DFT results

With BSE on r2SCAN, we obtain for BaBiO(BO3) (space group Pnma, orthorhombic) (element: O, site: O2) an E_CBM − E_peak for the first O K-edge XANES peak (BSE) of 1.4 eV and an oxygen K-edge XANES linear dichroic signal of 5.60 Mb.

With BSE on r2SCAN, we obtain for LuYO2(O2) (space group Cm, monoclinic) (element: O, site: O3) an E_CBM − E_peak for the first O K-edge XANES peak (BSE) of 4.5 eV and an oxygen K-edge XANES linear dichroic signal of 16.26 Mb.

Calculations on SrBiO3 (space group P21/c, monoclinic) (element: O, site: O3) with BSE on r2SCAN yield an E_CBM − E_peak for the first O K-edge XANES peak (BSE) of 0.5 eV and an oxygen K-edge XANES linear dichroic signal of 3.73 Mb.

With BSE on r2SCAN, we obtain for CePa2O7 (space group R-3m, rhombohedral) (element: O, site: O3) an E_CBM − E_peak for the first O K-edge XANES peak (BSE) of -1.3 eV and an oxygen K-edge XANES linear dichroic signal of 1.24 Mb.